DFT results

DFT (PBEsol) predicts that tetragonal lead(II) titanate (shear strain of +3% between the [110] and [001] directions) (remark: doubtful: it relaxed to a cell whose proportions differ from the given one's by over 8%) has a lowest optical phonon at the zone centre (negative if imaginary) of 94.41 cm⁻¹. DFT (PBEsol) gives rhombohedral AsCrF$_{6}$ (R$\bar{3}$) a lowest optical phonon at the zone centre (negative if imaginary) of 107.0 cm⁻¹. PET-MAD-S 1.6 (machine-learned potential) predicts that Cd3SnS2Se2 (Cmmm) (on the lattice of Pb3SnS2Se2) has a lowest optical phonon at the zone centre (negative if imaginary) of -118.7 cm⁻¹. DFT (PBEsol) gives cubic Mg$_{4}$LaY (F$\bar{4}$3m) (-1.5% (110) biaxial strain) a lowest optical phonon at the zone centre (negative if imaginary) of 68.95 cm⁻¹. DFT-LDA predicts that tetragonal ZnAt$_{2}$ (P4$_{2}$/nmc) has a lowest optical phonon at the zone centre (negative if imaginary) of 21.24 cm⁻¹. MACE-MPA-0 (machine-learned potential) predicts that tetragonal ZrNi$_{2}$As$_{2}$ (I4/mmm) (remark: doubtful: it relaxed to a cell whose proportions differ from the given one's by over 8%) has a lowest optical phonon at the zone centre (negative if imaginary) of 32.65 cm⁻¹. DFT (PBEsol) gives tetragonal SrZn$_{2}$AgGa (I4mm) a lowest optical phonon at the zone centre (negative if imaginary) of 50.07 cm⁻¹. r2SCAN meta-GGA gives Pd4Se (P-421c) (-3% biaxial strain in the (001) plane, other dimensions held) a lowest optical phonon at the zone centre (negative if imaginary) of 71.73 cm⁻¹. PET-MAD-S 1.6 (machine-learned potential) predicts that In2Al2P3Sb (R3m) (on the lattice of Ga2Al2P3Sb) has a lowest optical phonon at the zone centre (negative if imaginary) of 24.93 cm⁻¹. SevenNet-0 (machine-learned potential) predicts that CaLaPd2As2 (P-3m1) has a lowest optical phonon at the zone centre (negative if imaginary) of 55.25 cm⁻¹. DFT (PBEsol) predicts that tetragonal RhSn$_{2}$ (I4/mcm) has a lowest optical phonon at the zone centre (negative if imaginary) of 92.96 cm⁻¹. SevenNet-0 (machine-learned potential) gives tetragonal Hf$_{2}$Ta$_{2}$C$_{3}$ (I4/mmm) a lowest optical phonon at the zone centre (negative if imaginary) of 67.66 cm⁻¹. r2SCAN meta-GGA gives tetragonal BaZn$_{3}$In (I4mm) a lowest optical phonon at the zone centre (negative if imaginary) of 40.23 cm⁻¹. MACE-MPA-0 (machine-learned potential) predicts that Zr2NbTiSi4 (Pm) has a lowest optical phonon at the zone centre (negative if imaginary) of 126.0 cm⁻¹. PET-MAD-S 1.6 (machine-learned potential) gives InAl4PSb4 (I-4) a lowest optical phonon at the zone centre (negative if imaginary) of 67.07 cm⁻¹. PET-OMat-S (machine-learned potential) predicts that tetragonal RbKTe (P4/nmm) has a lowest optical phonon at the zone centre (negative if imaginary) of 34.48 cm⁻¹. HSE06+D3 gives orthorhombic HRhS$_{2}$ (Pmn2$_{1}$) (-2% (010) biaxial strain) a lowest optical phonon at the zone centre (negative if imaginary) of 98.67 cm⁻¹. HSE06 hybrid DFT predicts that orthorhombic CoB (cobalt monoboride) (Pnma) (+3% (010) biaxial strain) has a lowest optical phonon at the zone centre (negative if imaginary) of 158.6 cm⁻¹. PBEsol+D3(BJ)-ATM gives tetragonal Cu$_{2}$ZnBr$_{4}$ (P$\bar{4}$2m) a lowest optical phonon at the zone centre (negative if imaginary) of 46.42 cm⁻¹. r2SCAN meta-GGA predicts that monoclinic MgSc$_{2}$HfN$_{4}$ (P2/m) ([100] axis strained uniaxially by +1%) has a lowest optical phonon at the zone centre (negative if imaginary) of 121.0 cm⁻¹. PET-OMat-S (machine-learned potential) gives rhombohedral Sb$_{2}$Ga$_{2}$AlN$_{5}$ (R3m) a lowest optical phonon at the zone centre (negative if imaginary) of 15.92 cm⁻¹. PET-MAD-S 1.6 (machine-learned potential) predicts that tetragonal ordered HgS$_{0.75}$Se$_{0.25}$ (I4/mmm) (fixed Cd$_{4}$S$_{3}$Se cell) has a lowest optical phonon at the zone centre (negative if imaginary) of 43.13 cm⁻¹. vdW-DF-cx gives tetragonal LaAu$_{2}$ZnGa (I$\bar{4}$m2) (remark: doubtful: it relaxed to a cell whose proportions differ from the given one's by over 8%) a lowest optical phonon at the zone centre (negative if imaginary) of 53.98 cm⁻¹. PET-OMAD-S (machine-learned potential) predicts that TaAlW2 (Fm-3m) has a lowest optical phonon at the zone centre (negative if imaginary) of 63.39 cm⁻¹.